La2GeI2 in R-3m, No. 166, 2D form, 3-layer slab
functional: DFT (LDA)
calculated E_g: 0.31 eV

ZrNbCN in P3m1
functional: rev-vdW-DF2
DOS near E_F (about ±0.4 eV): 0.232 states/eV per atom